Task: estimate the r2SCAN result for an O atom (bonded to 2 In and 1 Ga; 1.57 Å from the defect) at interstitial H (charge -1; as a hydroxyl; nearest metals Ga at 2.3 Å, In at 2.4 Å, Ga at 2.4 Å, Ga at 2.6 Å and In at 3.0 Å) in a-InGaZnO4 (remark: such values missed their lab check; a learned potential made the glass; metals trap two of the electrons, and in HSE06 such forms are almost never as stable as charge +1; includes a lasting rearrangement of the glass).
Answer: ¹⁷O quadrupolar coupling constant C_Q 4.56 MHz and EFG tensor asymmetry 0.57

Task: estimate the rev-vdW-DF2//r²SCAN+rVV10 result for the reaction H(g) → H(surface) on clean Cu(110) surface after uptake of 2.8 H atoms/nm² (A = 0.72 nm² per surface cell) (remark: r2SCAN+rVV10 missed its lab check).
Answer: integral reaction energy at this coverage, averaged from zero coverage -2.58 eV

Q: What does ωB97M-V//ωB97X-D3(BJ) give for the TiF2⁺ + OH⁻ channel in the electron-impact ion-pair dissociation of gas-phase TiF2(OH) (remark: not checked against measurements)?
A: The thermochemical threshold at 0 K is 11.27 eV.

Q: What does PBEsol on r²SCAN+rVV10 geometries give for a substrate-free Hf0.5Zr0.5O2 film 8 cation layers thick, cut parallel to the (112) plane of the tetragonal P42/nmc crystal (uncapped, 2×1 surface supercell, Hf and Zr each occupying every other cation plane, face indexed on a 3.6 × 3.6 × 5.2 Å lattice) (remark: not checked against measurements; it may have no barrier to the lower form; only metastable)?
A: The surface energy (mean of both faces) is 1.62 J m⁻², the excess energy over the monoclinic bulk crystal (space group P21/c) is 571.0 meV per cation and the absolute vacuum-level difference between the two surfaces is 0.00 eV.

Task: estimate the transition-state theory on optB88-vdW//r²SCAN+rVV10 result for bis(tert-butylimido)bis(dimethylamido)molybdenum adsorbed on a full inhibitor layer of (dimethylamino)trimethylsilane (bound by SiMe3(NMe2) → SiC5H14N* + ½ H2; 2.0 per nm²) on bare W(110) (1.48 nm² cell, gas at 10 Pa) (remark: not checked against measurements; its electronic state is in doubt; with estimated vibrations).
Answer: log10 of the equilibrium fractional coverage by the intact molecule at 250 °C, ignoring reactions -7.5

Task: estimate the BEEF-vdW on rescaled rev-vdW-DF2 geometries result for a single Zr dopant replacing a host atom 4.4 Å under the Mo(110) surface (remark: the same calculation in rev-vdW-DF2 missed its lab check on pure metals).
Answer: substitutional formation energy E_form (Zr supplied by solid zirconium, Mo removed to solid molybdenum) -0.23 eV

Task: estimate the RPBE on rescaled rev-vdW-DF2 geometries result for Ni_Nb in NbSi2(10-12) (Si-terminated, site depth 4.1 Å) (remark: the same calculation in rev-vdW-DF2 missed its lab check on pure metals).
Answer: energy change on replacing one Nb with Ni (solid Nb and ferromagnetic solid Ni reservoirs) 2.27 eV

Q: What does r²SCAN+rVV10//rev-vdW-DF2 give for the reaction Ir(MeCp)(cod)* → Ir(cyclo[CCH2CH2CHCHCH2CH2CH])(MeCp)* + H* on Ir(111) precovered with 1.2 (MeCp) per nm² (1.61 nm² cell, cod: 1,5-cyclooctadiene) (remark: the same calculation in rev-vdW-DF2 missed its lab check on clean surfaces' barriers; the barrier may be too high, as the path starts above the reactants' lowest state; any barrier to entering the layer is left out)?
A: The ETS − E(gas-phase reactant) is -0.87 eV.

Q: What does rev-vdW-DF2 on r²SCAN+rVV10 geometries give for single K atom on suspended single-layer 1H-WSe2 with one V_Se in the top face (remark: not checked against measurements)?
A: The ΔE‡ for downward passage through the sheet, relative to the landing site on the upper face is 8.28 eV and the crossing barrier from the lower face to the upper face, with the landed adatom as initial state is 7.75 eV.

Task: estimate the rev-vdW-DF2 result for an ordered monolayer of the amine C4H11N (R-NH2 → RNH2*, R = butyl) on clean cobalt (0001) surface (molecular coverage 4.76 nm⁻², 1 per periodic cell) (remark: this kind of calculation missed its lab check).
Answer: monolayer height, measured from the uncoated surface's highest atom to the molecules' highest atom with H omitted 6.9 angstrom

Task: estimate the transition-state theory on r²SCAN+rVV10 result for MoOCl4 adsorbed on a full inhibitor layer of bis(dimethylamino)dimethylsilane (bound by SiMe2(NMe2)2 + H* → SiC4H12N* + C2H7N; 1.8 per nm²) on amorphous Al2O3 film surface with an areal OH density of 7.2/nm² (slab cell with a surface area of 1.11 nm²) (remark: not checked against measurements; one patch of a glass that a learned potential made; the slab has a lower form; with estimated vibrations).
Answer: Arrhenius E_des for intact molecular desorption at 400 °C 0.59 eV, log10 of the desorption prefactor of the molecularly adsorbed species in s⁻¹ at 400 °C 16.6, log10 of the rate coefficient for molecular desorption in s⁻¹ at 250 °C 10.8, log10 of the rate coefficient for molecular desorption in s⁻¹ at 400 °C 12.1 and log10 of the rate coefficient for molecular desorption in s⁻¹ at 550 °C 12.9

Task: estimate the B2GP-PLYP-D3(BJ)//ωB97X-D3(BJ) result for the gas-phase electron-impact dissociative ionization AlH(CF3) + e⁻ → H⁺ + Al(CF3) + 2e⁻ (remark: not checked against measurements).
Answer: thermochemical threshold at 0 K 15.41 eV

Q: What does r²SCAN+rVV10 give for an O atom (in O2; bonded to O, and to Si of the surface) of reacted O2 (turned into CH3O2 (with CH3 from the slab, on Si)) on α-cristobalite SiO2(101) with OSiMe3 and OH coverages of 2.4 and 2.4 nm⁻² (surface coverage 0.61 nm⁻²) (remark: one of several forms of this termination; other products may be lower)?
A: The bond distance R(O–O) is 1.47 angstrom, the r(O_ads–Si_surf) is 1.68 angstrom and the height h above the top non-H atom of the adsorbate-free slab is -1.0 angstrom.

Task: estimate the r²SCAN+rVV10 result for tetragonal P42/nmc HfO2 with Al substituting 3.12% of the cation sites and F substituting 1.56% of the anion sites (fully relaxed Hf31AlO63F supercell, one special quasi-random structure) (remark: the tetragonal cell is distorted, and is tetragonal only on average; the atoms moved further after the cell was relaxed, which leaves some stress).
Answer: average effective coordination number of Al 4.7, mean bond length of aluminum atoms 1.831 angstrom, average effective coordination number of Hf 6.6, mean bond length of hafnium atoms 2.126 angstrom, average effective coordination number of O 3.3 and mean bond length of oxygen atoms 2.115 angstrom

Task: estimate the r2SCAN result for the N interstitial next to Sn on the Hf site in baddeleyite-type HfO2 (charge -1, on the O site with 3 Hf at 2.04 to 2.14 Å, atom: Sn with 1 N at 2.06 Å and 6 O at 2.07 to 2.29 Å, part of the defect).
Answer: net Bader charge on Sn in the ground state 2.48 e

Q: What does CCSD(T)//ωB97X-D3(BJ) give for IrH2 → IrH + H (gas phase) (remark: not checked against measurements)?
A: The BDE at 0 K is 3.10 eV.

Q: What does HSE06-D3(BJ)//r²SCAN+rVV10 give for the reaction O-H* + Zr(NEtMe)4 → O-Zr(NEtMe)3* + HNEtMe (first ligand exchange) on hydroxylated monoclinic ZrO2(001), with 7.5 bridging OH per nm² (1.07 nm² cell) (remark: not checked against measurements)?
A: The E_ads of the unreacted molecule (negative = bound) is -2.53 eV, the overall reaction energy, from separated reactants to separated products is -1.85 eV, the energy of the separated products relative to the separated reactants, at the best site found is -3.00 eV, the reaction energy ΔE, separated reactants → adsorbed products (before desorption) is -2.76 eV and the desorption energy of the gaseous product is 0.91 eV.

Q: What does scalar-relativistic LDA give for a neutral Na atom interacting with a neutral Rb atom in vacuum (lowest electronic state found, head-on collision, vs. center-of-mass energy) (remark: not checked against measurements)?
A: The distance of closest approach r0 at E = 1 eV is 2.185 angstrom, the distance of closest approach r0 at E = 3 eV is 1.905 angstrom, the distance of closest approach r0 at E = 10 eV is 1.576 angstrom, the distance of closest approach r0 at E = 30 eV is 1.272 angstrom, the distance of closest approach r0 at E = 100 eV is 0.937 angstrom and the distance of closest approach r0 at E = 300 eV is 0.695 angstrom.

Q: What does PBE0-D3(BJ) give for the gas-phase reaction S(NEt2)2 → S(NHEt)(NEt2) + C2H4 (remark: not checked against measurements)?
A: The enthalpy change of the reaction at 298 K is 90.3 kJ mol⁻¹ and the reaction entropy at a temperature of 298 K and a pressure of 1 bar is 168 J/(mol K).

Q: What does dielectric-dependent r²SCAN hybrid on r²SCAN geometries give for the perfect 60° dislocation in ZnTe (space group F-43m) (Burgers vector 1/2⟨110⟩, line along ⟨110⟩, glide plane (111), lowest core structure found, dipole array with cores 20 Å apart) (remark: the same calculation in HSE06 missed its lab check)?
A: The energy of the highest occupied state above the bulk valence band maximum, taken over both cores, for a bulk band gap of 2.5 eV is 0.50 eV and the E_LUMO − E_VBM(bulk), lowest over both cores (bulk Eg = 2.5 eV) is 2.19 eV.

Task: estimate the a collision-limit estimate on r²SCAN-D4//PBE0-D3(BJ) with Lindemann falloff result for the gas-phase reaction Rh(CH2CHCHCH2)Cp → Rh(CH2CHCHCH)Cp + H (remark: not checked against measurements).
Answer: decadic logarithm of the maximum rate coefficient in s⁻¹ at 300 °C in 100 Pa of N2 -18.0

Task: estimate the optB88-vdW//rev-vdW-DF2 result for CHCHCCH* + O* → CHCHCC* + OH* on Ru(10-15) (remark: the same calculation in rev-vdW-DF2 missed its lab check).
Answer: E_act vs. separately adsorbed reactants 1.32 eV

Task: estimate the B2GP-PLYP-D3(BJ)//ωB97X-D3(BJ) result for the gas-phase dissociation MoCp2(OMe)2 → MoCp2(OMe) + OCH3 (remark: not checked against measurements).
Answer: BDE at 0 K 2.54 eV

Task: estimate the r²SCAN+rVV10 result for the removal of one surface atom as GaF3(g) on hydroxylated (010) face of beta-Ga2O3, bearing 5.8 terminal and 5.8 bridging OH per square nanometer, onto which 4.4 HF per square nanometer have been adsorbed (A = 1.37 nm² per surface cell) (remark: not checked against measurements; an upper bound).
Answer: minimum removal energy over the sites sampled, any ligands coming from the surface 6.30 eV

Task: estimate the B2GP-PLYP-D3(BJ)//ωB97X-D3(BJ) result for gaseous NMe3 (name: trimethylamine).
Answer: first vertical ionization energy 8.43 eV and adiabatic IP 7.70 eV

Q: What does transition-state theory on r²SCAN+rVV10 (no better than guessing on published processes) give for the initial uptake of tricarbonyl(1,3-cyclohexadiene)ruthenium after the inhibitor pyridine (100 Pa; a full layer wherever it stays) on bare TiN(100) vs. a-SiO2, σ(OH) = 4.1 nm⁻² (P_prec = 10 Pa) (remark: this method missed its lab check on sticking probabilities; first steps on ideal surfaces, not a film's selectivity; one patch of a glass that a learned potential made; the limits are for a further step that takes 1 s or no time; the slab has a lower form; this approach missed its lab check on selectivity; uptake on SiO2 may be too low; uptake on TiN(100) is rough)?
A: The lower limit of the base-10 logarithm of the rate of uptake on TiN(100) relative to that on SiO2 at 150 °C is -27.4, the lower limit of the base-10 logarithm of the rate of uptake on TiN(100) relative to that on SiO2 at 250 °C is -24.8, the lower limit of the base-10 logarithm of the rate of uptake on TiN(100) relative to that on SiO2 at 350 °C is -23.0, the upper bound on log10(r_TiN(100)/r_SiO2) at 150 °C is -14.6, the upper bound on log10(r_TiN(100)/r_SiO2) at 250 °C is -9.7 and the upper bound on log10(r_TiN(100)/r_SiO2) at 350 °C is -8.5.

Task: estimate the RPBE//rev-vdW-DF2 result for the reaction TiCpCl3(g) + 21/2 SiH2Cl2(g) → TiSi2(s) + CpH(g) + 7 SiHCl3(g) + 3/2 SiCl2(g) + 13/2 H2(g) (remark: this method missed its lab check, putting depositions too far uphill).
Answer: reaction energy (electronic) 2.68 eV, Gibbs reaction energy at 200 °C, all gases at 1 bar each 0.26 eV, Gibbs reaction energy at 300 °C, all gases at 1 bar each -0.18 eV and Gibbs reaction energy at 400 °C, all gases at 1 bar each -0.63 eV

Task: estimate the r²SCAN ΔSCF result for an In atom (with a share of the trapped electrons; neighbours O at 2.17, 2.22, 2.35 and 2.37 Å; nearest metal Ga at 2.65 Å; 4.55 Å from the defect) at interstitial H (charge -1; as a hydroxyl; nearest metals Ga at 2.3 Å, Zn at 2.3 Å, In at 2.6 Å, Ga at 2.8 Å and Ga at 3.0 Å) in amorphous multicomponent oxide with In, Ga and Zn cations in a mole ratio of 1:2:1 (remark: not checked against measurements; a learned potential made the glass; it may ionize in a larger cell; metals trap two of the electrons, and in HSE06 such forms are almost never as stable as charge +1; without the cell's charged background, about 0.2 eV higher per unit of positive charge).
Answer: In 3d BE shift vs. mean In BE of the defect-free film -0.67 eV

Q: What does r²SCAN + a Boltzmann size-effect model give for half-Heusler MgAuSn ((110) single crystal, in-plane transport perpendicular to [1-10], fully diffuse surface scattering (p = 0)) (remark: not checked against measurements; its bulk resistivity comes from a calculation that missed its lab check)?
A: The resistivity at 295 K for a film thickness of 5 nm is 16.6 uOhm cm, the resistivity at 295 K for a film thickness of 10 nm is 12.4 uOhm cm and the resistivity at 295 K for a film thickness of 20 nm is 9.97 uOhm cm.

Q: What does HSE06 give for interstitial oxygen in amorphous gallium zinc oxide (Ga:Zn = 2:1) (peroxide-type site, coordination in charge state 0: O_a (Ga 1.89 Å, Zn 2.22 Å), O_b (Ga 1.86 Å, Zn 2.05 Å), Fermi level: CBM, reference: ½O2) (remark: a learned potential made the glass; not checked against measurements, and a related check on crystals missed; one site in one model)?
A: The charged-state formation energy (q = 0) is 1.09 eV and the charged-state formation energy (q = -2) is -2.24 eV.

Task: estimate the HSE06 result for a N self-interstitial in beta-Si3N4 (space group P6_3/m, No. 176) (total spin moment of 1 μB in the -2 charge state and 0 μB in the -3 charge state, with a metastable structure in the -2 charge state) (remark: one charge is never the lowest (negative U); an unsure charge correction; such values missed their lab check).
Answer: effective phonon energy ħΩ in charge state -2, along the -2/-3 configuration coordinate 51 meV, relaxation energy in charge state -3, from the equilibrium geometry of charge state -2 0.97 eV, Huang-Rhys parameter for charge state -3, from the relaxed geometry of charge state -2 15, effective phonon energy ħΩ in charge state -3, along the -2/-3 configuration coordinate 56 meV and PL FWHM (0 K, electron capture, initial charge -2) 0.62 eV

Q: What does RPBE give for carbon interstitial at the coincident-site interface joining Al3Sc(111) to the O-terminated α-quartz-type SiO2(0001) face (solute coverage 1 atom per 0.87 nm², 3:4 coincidence cell, 30° rotation, SiO2 strained 1.7% and 1.7%) (remark: the same calculation in r2SCAN missed its lab check; an idealized interface, with no sites tried inside the SiO2; the partner has distorted; a lower structure may exist; the fracture surfaces are metastable; the conductor would break within itself first; the bare oxygen-rich face may have a lower form)?
A: The free-surface minus interface segregation energy per solute atom (Rice-Wang, negative = embrittling), with the solute on the Al3Sc fracture surface is 0.10 eV.